{"formula": "Cs4CmO4", "sg": "C2/m", "xc": "r²SCAN+rVV10 shifted to the HSE06 gap", "computed absorption onset relative to the band gap [eV]": 0.09, "threshold energy for direct absorption of 10 per micrometer [eV]": 3.01, "α_direct at λ = 589 nm [per μm]": 0.71, "ideal solar cell efficiency η (thickness L = 0.5 μm, direct absorption) [%]": 12.2}
{"formula": "Fe2InO4", "sg": "Cm", "xc": "r²SCAN+U shifted to the HSE06 gap", "computed absorption onset relative to the band gap [eV]": 0.33, "threshold energy for direct absorption of 10 per micrometer [eV]": 0.99, "α_direct at λ = 589 nm [per μm]": 2.2, "ideal solar cell efficiency η (thickness L = 0.5 μm, direct absorption) [%]": 16.4}
{"formula": "GeTeSe", "sg": "P1", "xc": "r²SCAN+rVV10 shifted to the HSE06 gap", "computed absorption onset relative to the band gap [eV]": 0.08, "threshold energy for direct absorption of 10 per micrometer [eV]": 1.02, "α_direct at λ = 589 nm [per μm]": 21, "ideal solar cell efficiency η (thickness L = 0.5 μm, direct absorption) [%]": 21.9}
{"formula": "PtTiS4", "sg": "C2/m", "xc": "r²SCAN+rVV10 shifted to the HSE06 gap", "computed absorption onset relative to the band gap [eV]": 0.16, "threshold energy for direct absorption of 10 per micrometer [eV]": 1.55, "α_direct at λ = 589 nm [per μm]": 28, "ideal solar cell efficiency η (thickness L = 0.5 μm, direct absorption) [%]": 27.1}